Cs₂InCmI₆ (Fm3̄m) / r2SCAN+rVV10 shifted to the HSE06 gap / refractive index at long wavelengths: 2.00 / electronic permittivity: 4.00 / refractive index at 589 nm: 2.11 / onset of direct absorption at 1 per μm: 2.85 eV / calculated onset above band gap: 0.23 eV / onset of direct absorption at 10 per μm: 4.07 eV